Simulation summary

Task: estimate the MS-B86bl result for Sc2Au2Cd3 (space group R-3m) (-1.2% biaxial strain in the (0001) plane).
Answer: density of states within about 0.2 eV of the Fermi level 0.412 states/eV per atom

Task: estimate the BEEF-vdW result for Mn12Sn5 (space group R32, No. 155) (on the lattice of Mn12Ge5).
Answer: net moment 0.93 μB/atom